{"formula": "Zr9V4S", "sg": "Cmcm", "xc": "r²SCAN", "remark": "without LO-TO splitting", "maximum zone-center phonon frequency (no LO-TO splitting) [cm-1]": 312}
{"formula": "juangodoyite Na2Cu(CO3)2", "sg": "P21/c", "xc": "r²SCAN", "remark": "without LO-TO splitting", "maximum zone-center phonon frequency (no LO-TO splitting) [cm-1]": 1551}
{"formula": "monoclinic ZnGe(PO4)2", "sg": "No. 12", "xc": "r²SCAN", "remark": "without LO-TO splitting", "maximum zone-center phonon frequency (no LO-TO splitting) [cm-1]": 1201}
{"formula": "monoclinic Ba3CrTi2O9", "sg": "No. 12", "xc": "r2SCAN+U", "remark": "has imaginary modes; without LO-TO splitting", "maximum zone-center phonon frequency (no LO-TO splitting) [cm-1]": 733}
{"formula": "monoclinic BaS3O9", "sg": "No. 4", "xc": "r²SCAN", "remark": "without LO-TO splitting", "maximum zone-center phonon frequency (no LO-TO splitting) [cm-1]": 1332}
{"formula": "cubic MgZrIrIn", "sg": "No. 216", "xc": "r²SCAN", "remark": "without LO-TO splitting", "maximum zone-center phonon frequency (no LO-TO splitting) [cm-1]": 294}
{"formula": "tetragonal Ba3Sc2O5Te", "sg": "No. 123", "xc": "r²SCAN", "remark": "without LO-TO splitting", "maximum zone-center phonon frequency (no LO-TO splitting) [cm-1]": 725}
{"formula": "tetragonal CaRh2P2", "sg": "No. 139", "xc": "r²SCAN", "remark": "without LO-TO splitting", "maximum zone-center phonon frequency (no LO-TO splitting) [cm-1]": 409}
{"formula": "Ag2Mo3OSe6", "sg": "P-62m", "xc": "r²SCAN", "remark": "has imaginary modes; without LO-TO splitting", "maximum zone-center phonon frequency (no LO-TO splitting) [cm-1]": 313}
{"formula": "triclinic CsZnBP2O8", "sg": "No. 2", "xc": "r²SCAN", "remark": "without LO-TO splitting", "maximum zone-center phonon frequency (no LO-TO splitting) [cm-1]": 1194}
{"formula": "tetragonal Sr5Ge3", "sg": "No. 140", "xc": "r²SCAN", "remark": "has imaginary modes; without LO-TO splitting", "maximum zone-center phonon frequency (no LO-TO splitting) [cm-1]": 200}
{"formula": "monoclinic CaZnF5", "sg": "No. 15", "xc": "r²SCAN", "remark": "has imaginary modes; without LO-TO splitting", "maximum zone-center phonon frequency (no LO-TO splitting) [cm-1]": 577}